Within r2SCAN+rVV10, P42/nmc Hf0.5Zr0.5O2 containing 6.25 cation% Y, 3.12 cation% Ce and compensating vacancies on 1.56% of O sites (no applied stress, one SQS realization with cell contents Zr15Hf14Y2CeO63) (remark: not checked against measurements) is found to have a K_VRH of 195 GPa and a Hill-averaged shear modulus of 57 GPa.

Within HSE, ZrO2 (polar orthorhombic, Pca2_1) with Al on 6.25% of cation sites and O-site vacancies of which 1.56% of O sites are compensating and 1.56% uncompensated (no applied stress, one SQS realization with cell contents Zr30Al2O62) (remark: not checked against measurements; uncertain, as one strain is very soft) is found to have a K_VRH of 192 GPa and a Hill-averaged shear modulus of 88 GPa.

Within r2SCAN+rVV10, monoclinic ZrO2, space group P21/c, doped with cadmium (6.25% of cation sites) and containing 3.12% compensating oxygen vacancies (no applied stress, one SQS realization with cell contents Zr30Cd2O62) (remark: not checked against measurements) is found to have a K_VRH of 197 GPa and a Hill-averaged shear modulus of 85 GPa.

Within GGA-PBEsol, Al,Gd-codoped polar orthorhombic (Pca2_1) ZrO2 with Al on 6.25% and Gd on 6.25% of the cation sites and compensating vacancies on 3.12% of the O sites (no applied stress, one SQS realization with cell contents Zr28Al2Gd2O62) (remark: not checked against measurements; a more distorted form of the stress-free polar phase is lower) is found to have a K_VRH of 183 GPa and a Hill-averaged shear modulus of 80 GPa.

lanthanum and chlorine co-doped monoclinic ZrO2 (P21/c) with cation-site and anion-site dopant fractions of 3.12% and 1.56% respectively (no applied stress, one SQS realization with cell contents Zr31LaO63Cl) was studied in r2SCAN+rVV10 (remark: not checked against measurements), where its K_VRH equals 164 GPa and its Hill-averaged shear modulus equals 91 GPa.

Within LDA, polar orthorhombic HfO2 (space group Pca2_1) with 12.5% of the cations replaced by Al and 12.5% by Ta (no applied stress, one SQS realization with cell contents Hf24Al4Ta4O64) (remark: not checked against measurements; uncertain, as one strain is very soft) is found to have a K_VRH of 197 GPa and a Hill-averaged shear modulus of 101 GPa.

Within r2SCAN+rVV10, monoclinic (P21/c) Hf0.5Zr0.5O2 with Sc on 6.25% of the cation sites and Ta on 6.25% of the cation sites (stress-free, one quasi-random Hf14Zr14Sc2Ta2O64 cell) (remark: not checked against measurements) is found to have a K_VRH of 181 GPa and a Hill-averaged shear modulus of 98 GPa.

polar orthorhombic (Pca21) ZrO2 with Y on 3.12% of the cation sites and Nb on 3.12% of the cation sites (stress-free, one quasi-random Zr30YNbO64 cell) was studied in LDA (remark: not checked against measurements), where its K_VRH equals 221 GPa and its Hill-averaged shear modulus equals 108 GPa.

Within HSE, polar orthorhombic (Pca21) ZrO2 with N on 3.12% of the anion sites and F on 3.12% of the anion sites (stress-free, Zr32O60N2F2 cell) (remark: not checked against measurements) is found to have a K_VRH of 210 GPa and a Hill-averaged shear modulus of 107 GPa.

Within r2SCAN+rVV10, tetragonal (P42/nmc) ZrO2 with Sb on 6.25% of the cation sites and compensating vacancies on 1.56% of the O sites (stress-free, one quasi-random Zr30Sb2O63 cell) (remark: not checked against measurements; the tetragonal cell is distorted, and is tetragonal only on average) is found to have a K_VRH of 176 GPa and a Hill-averaged shear modulus of 64 GPa.

Pca2₁ ZrO2 with 18.8% Bi on cation sites, compensated by vacancies on 4.69% of O sites (no applied stress, one SQS realization with cell contents Zr26Bi6O61) was studied in GGA-PBEsol (remark: not checked against measurements; a more distorted form of the stress-free polar phase is lower; uncertain, as one strain is very soft), where its K_VRH equals 148 GPa and its Hill-averaged shear modulus equals 54 GPa.

Within GGA-PBEsol, Sn-alloyed polar Pca2₁ HfO2 with Sn on 6.25% of cation sites (no applied stress, one SQS realization with cell contents Hf30Sn2O64) (remark: not checked against measurements) is found to have a K_VRH of 209 GPa and a Hill-averaged shear modulus of 111 GPa.

polar orthorhombic (Pca21) ZrO2 with S on 3.12% of the anion sites (Zr32O62S2 supercell, cell shape and volume relaxed to zero stress) was studied in HSE (remark: not checked against measurements), where its K_VRH equals 198 GPa and its Hill-averaged shear modulus equals 101 GPa.

Within LDA, Pca2₁ ZrO2 with 6.25% La on cation sites, compensated by vacancies on 1.56% of O sites (no applied stress, one SQS realization with cell contents Zr30La2O63) (remark: not checked against measurements) is found to have a K_VRH of 209 GPa and a Hill-averaged shear modulus of 98 GPa.

polar orthorhombic (Pca21) Hf0.5Zr0.5O2 with B on 12.5% of the cation sites and compensating vacancies on 3.12% of the O sites (stress-free, one quasi-random Hf14Zr14B4O62 cell) was studied in GGA-PBEsol (remark: not checked against measurements), where its K_VRH equals 165 GPa and its Hill-averaged shear modulus equals 75 GPa.

t-ZrO2:Sm (P42/nmc) with 6.25% Sm on the cation sublattice and 1.56% charge-compensating V_O on the O sublattice (no applied stress, one SQS realization with cell contents Zr30Sm2O63) was studied in r2SCAN+rVV10 (remark: not checked against measurements), where its K_VRH equals 193 GPa and its Hill-averaged shear modulus equals 75 GPa.

P42/nmc HfO2 containing 12.5 cation% Gd, 6.25 cation% Si and compensating vacancies on 3.12% of O sites (no applied stress, one SQS realization with cell contents Hf26Gd4Si2O62) was studied in r2SCAN+rVV10 (remark: not checked against measurements; the tetragonal cell is distorted, and is tetragonal only on average), where its K_VRH equals 195 GPa and its Hill-averaged shear modulus equals 82 GPa.

monoclinic HfO2, space group P21/c, doped with neodymium (6.25% of cation sites) and containing 1.56% compensating oxygen vacancies (no applied stress, one SQS realization with cell contents Hf30Nd2O63) was studied in r2SCAN+rVV10 (remark: not checked against measurements), where its K_VRH equals 171 GPa and its Hill-averaged shear modulus equals 97 GPa.

Pca2₁ Hf0.5Zr0.5O2 with 3.12% Pb on cation sites, compensated by vacancies on 1.56% of O sites (no applied stress, one SQS realization with cell contents Zr16Hf15PbO63) was studied in HSE (remark: not checked against measurements), where its K_VRH equals 200 GPa and its Hill-averaged shear modulus equals 106 GPa.

Within r2SCAN+rVV10, Ge-alloyed polar Pca2₁ ZrO2 with Ge on 9.38% of cation sites (no applied stress, one SQS realization with cell contents Zr29Ge3O64) (remark: not checked against measurements; the polar phase is strongly distorted; uncertain, as one strain is very soft) is found to have a K_VRH of 191 GPa and a Hill-averaged shear modulus of 77 GPa.

Within r2SCAN+rVV10, Pca2₁ HfO2 with 6.25% Fe on cation sites, compensated by vacancies on 1.56% of O sites (no applied stress, one SQS realization with cell contents Hf30Fe2O63) (remark: not checked against measurements) is found to have a K_VRH of 206 GPa and a Hill-averaged shear modulus of 108 GPa.

Within GGA-PBEsol, polar orthorhombic (Pca21) ZrO2 with La on 3.12% of the cation sites and F on 1.56% of the anion sites (stress-free, one quasi-random Zr31LaO63F cell) (remark: not checked against measurements) is found to have a K_VRH of 202 GPa and a Hill-averaged shear modulus of 99 GPa.

Within GGA-PBEsol, polar orthorhombic (Pca21) HfO2 with Al on 3.12% of the cation sites and Ta on 3.12% of the cation sites (stress-free, one quasi-random Hf30AlTaO64 cell) (remark: not checked against measurements) is found to have a K_VRH of 212 GPa and a Hill-averaged shear modulus of 110 GPa.

Within LDA, Pca21 Sr:HfO2 (6.25% Sr on the cation sublattice, 3.12% compensating V_O on the O sublattice, dopants filling adjacent (001) cation planes in sequence) (Hf30Sr2O62 supercell, cell shape and volume relaxed to zero stress) (remark: not checked against measurements) is found to have a K_VRH of 212 GPa and a Hill-averaged shear modulus of 100 GPa.

Within r²SCAN, polar orthorhombic Hf0.5Zr0.5O2 (space group Pca2_1) with 3.12% of the cations replaced by Ge and 3.12% by Ti (no applied stress, one SQS realization with cell contents Hf15Zr15GeTiO64) (remark: not checked against measurements) is found to have a K_VRH of 181 GPa and a Hill-averaged shear modulus of 99 GPa.

Pca2₁ Hf0.5Zr0.5O2 with 9.38% Be on cation sites, compensated by vacancies on 4.69% of O sites (no applied stress, one SQS realization with cell contents Zr15Hf14Be3O61) was studied in r²SCAN (remark: not checked against measurements), where its K_VRH equals 190 GPa and its Hill-averaged shear modulus equals 88 GPa.

Within HSE, La,Al-codoped polar orthorhombic (Pca2_1) ZrO2 with La on 6.25% and Al on 6.25% of the cation sites and compensating vacancies on 3.12% of the O sites (no applied stress, one SQS realization with cell contents Zr28La2Al2O62) (remark: not checked against measurements; the polar phase is strongly distorted) is found to have a K_VRH of 175 GPa and a Hill-averaged shear modulus of 73 GPa.

Within r²SCAN, polar orthorhombic HfO2 (space group Pca2_1) with 3.12% of the cations replaced by Gd and 3.12% by Ta (no applied stress, one SQS realization with cell contents Hf30GdTaO64) (remark: not checked against measurements) is found to have a K_VRH of 216 GPa and a Hill-averaged shear modulus of 115 GPa.

Within LDA, Ti-alloyed polar Pca2₁ HfO2 with Ti on 18.8% of cation sites (no applied stress, one SQS realization with cell contents Hf26Ti6O64) (remark: not checked against measurements; uncertain, as one strain is very soft) is found to have a K_VRH of 215 GPa and a Hill-averaged shear modulus of 113 GPa.

Al,Y-codoped polar orthorhombic (Pca2_1) ZrO2 with Al on 6.25% and Y on 6.25% of the cation sites and compensating vacancies on 3.12% of the O sites (no applied stress, one SQS realization with cell contents Zr28Al2Y2O62) was studied in HSE (remark: not checked against measurements; a more distorted form of the stress-free polar phase is lower), where its K_VRH equals 179 GPa and its Hill-averaged shear modulus equals 82 GPa.

Si:Hf0.5Zr0.5O2, monoclinic P21/c, with Si on 6.25% of cation sites and uncompensated V_O on 1.56% of O sites (no applied stress, one SQS realization with cell contents Hf15Zr15Si2O63) was studied in r2SCAN+rVV10 (remark: not checked against measurements), where its K_VRH equals 203 GPa and its Hill-averaged shear modulus equals 90 GPa.

Within r2SCAN+rVV10, monoclinic Hf0.5Zr0.5O2 of space group P21/c doped with Ga (6.25% of cation sites) and Sc (6.25% of cation sites), compensated by vacancies on 3.12% of O sites (no applied stress, one SQS realization with cell contents Hf14Zr14Ga2Sc2O62) (remark: not checked against measurements) is found to have a K_VRH of 172 GPa and a Hill-averaged shear modulus of 91 GPa.